DFT results

r2SCAN with HSE06 band edges run on Nb2MoO8 [P1, #1], O vacancy (VO), lattice site 1a (1.0 0.55 0.0), growth environment most favourable for its incorporation (remark: further charges may be stable) finished: formation energy ΔEf with the Fermi level at the center of the bandgap = -0.66 eV
r2SCAN with HSE06 band edges run on In6WO12 [R-3, #148], substitutional Eu impurity at the In site (EuIn), in the growth regime where the defect forms most readily finished: formation energy ΔEf with the Fermi level at the center of the bandgap = 0.80 eV
r2SCAN with HSE06 band edges run on BaWO4-II, substitutional Nb impurity at the W site (NbW), site 4e, (x, y, z) = (0.01, 0.16, 0.42), μ limit with the lowest defect E_form finished: formation energy ΔEf with the Fermi level at the center of the bandgap = 0.42 eV
r2SCAN with HSE06 band edges run on Ba2LaBiO6 [C2/m], Bi on La's site, in the growth that favours it most (remark: further charges may be stable) finished: formation energy ΔEf with the Fermi level at the center of the bandgap = -0.07 eV
r2SCAN+rVV10 with HSE06 band edges run on ZrMo2O8 [C2/m, #12], substitutional Nb impurity at the Zr site (NbZr), in the growth regime where the defect forms most readily finished: formation energy ΔEf with the Fermi level at the center of the bandgap = -0.59 eV
r2SCAN with HSE06 band edges run on Ba3Ti2O7 [Fmm2, #42], substitutional Cl impurity at the O site (ClO), Wyckoff position 8c at (0, 0.19, 0.51), growth conditions giving the defect its lowest formation energy (remark: further charges may be stable) finished: formation energy ΔEf with the Fermi level at the center of the bandgap = -0.42 eV
r2SCAN with HSE06 band edges run on MoTeO6 [R-3, #148], Te antisite on the Mo site (TeMo), reservoirs: phases into which the host would decompose (remark: further charges may be stable; Its formation energy is below zero at every Fermi level, so either the crystal takes up this defect in bulk, or a competing phase that would limit it isn't listed) finished: formation energy ΔEf with the Fermi level at the center of the bandgap = -0.45 eV
r2SCAN with HSE06 band edges run on Ba3ZnNb2O9 [P-3m1], Ti on Nb's site, in the growth that favours it most finished: formation energy ΔEf with the Fermi level at the center of the bandgap = -0.07 eV
r2SCAN with HSE06 band edges run on GeAt4O12 [P-1, #2], substitutional W impurity at the At site (WAt), 2i site at (0.49, 0.78, 0.73), in equilibrium with the host's decomposition products finished: formation energy ΔEf with the Fermi level at the center of the bandgap = 0.42 eV
r2SCAN with HSE06 band edges run on BaZnO2 [P3121, #152], substitutional Al impurity at the Zn site (AlZn), in the growth regime where the defect forms most readily (remark: further charges may be stable) finished: formation energy ΔEf with the Fermi level at the center of the bandgap = -0.47 eV
r2SCAN with HSE06 band edges run on ferroelectric LiNbO3 [R3c, #161], substitutional Ru impurity at the Nb site (RuNb), in the growth regime where the defect forms most readily finished: formation energy ΔEf with the Fermi level at the center of the bandgap = 0.62 eV
r2SCAN with HSE06 band edges run on CaTi2O5 [Pbam, #55], Ti self-interstitial (Ti_i), in the growth regime where the defect forms most readily (remark: further charges may be stable) finished: formation energy ΔEf with the Fermi level at the center of the bandgap = -3.01 eV
r2SCAN with HSE06 band edges run on delta-UO3, substitutional Ce impurity at the U site (CeU), reservoirs: phases into which the host would decompose (remark: The perfect crystal gains by a distortion that a defect or a carrier set off in another calculation, so it is probably unstable at 0 K, and these numbers are for the undistorted form) finished: formation energy ΔEf with the Fermi level at the center of the bandgap = 1.64 eV
r2SCAN+rVV10 with HSE06 band edges run on C7H7NO6Sr [P-1, #2], substitutional Cl impurity at the O site (ClO), 2i site at (0.35, 0.85, 0.47), in equilibrium with the host's decomposition products finished: formation energy ΔEf with the Fermi level at the center of the bandgap = 1.75 eV
r2SCAN with HSE06 band edges run on Y3TaO7 [C2221, #20], Ta self-interstitial (Ta_i), in the growth regime where the defect forms most readily finished: formation energy ΔEf with the Fermi level at the center of the bandgap = -0.98 eV
r2SCAN with HSE06 band edges run on GaAl3N4 [Cm, #8], substitutional Mg impurity at the Ga site (MgGa), in the growth regime where the defect forms most readily (remark: further charges may be stable) finished: formation energy ΔEf with the Fermi level at the center of the bandgap = 0.66 eV
r2SCAN with HSE06 band edges run on rutile SnO2 [P42/mnm, #136], K at an interstitial site (K_i), in the growth regime where the defect forms most readily finished: formation energy ΔEf with the Fermi level at the center of the bandgap = 4.51 eV
r2SCAN with HSE06 band edges run on Ba2BiTaO6 [C2/m], Sn on Bi's site, in the growth that favours it most (remark: The perfect crystal gains by a distortion that a defect or a carrier set off in another calculation, so it is probably unstable at 0 K, and these numbers are for the undistorted form) finished: formation energy ΔEf with the Fermi level at the center of the bandgap = 0.48 eV
r2SCAN with HSE06 band edges run on HgCd2O3 [R-3m], interstitial Cd, in equilibrium with the phases into which the crystal would decompose (remark: further charges may be stable) finished: formation energy ΔEf with the Fermi level at the center of the bandgap = 2.31 eV
r2SCAN with HSE06 band edges run on AgMgGaF6 [P-31c, #163], substitutional Si impurity at the Ga site (SiGa), in the growth regime where the defect forms most readily finished: formation energy ΔEf with the Fermi level at the center of the bandgap = 1.51 eV
r2SCAN with HSE06 band edges run on BaPr2Sc2O7 [P42/mnm, #136], substitutional La impurity at the Ba site (LaBa), in the growth regime where the defect forms most readily (remark: further charges may be stable) finished: formation energy ΔEf with the Fermi level at the center of the bandgap = -1.09 eV
r2SCAN with HSE06 band edges run on fluorite-type BaF2, Ba self-interstitial (Ba_i), in the growth regime where the defect forms most readily (remark: further charges may be stable) finished: formation energy ΔEf with the Fermi level at the center of the bandgap = -2.43 eV
r2SCAN with HSE06 band edges run on InNbO4 [P2/c], Ti on Nb's site, in the growth that favours it most (remark: further charges may be stable) finished: formation energy ΔEf with the Fermi level at the center of the bandgap = 0.53 eV
r2SCAN with HSE06 band edges run on Ga2SiS [I-42d, #122], substitutional Mn impurity at the Ga site (MnGa), in the growth regime where the defect forms most readily (remark: further charges may be stable) finished: formation energy ΔEf with the Fermi level at the center of the bandgap = 1.28 eV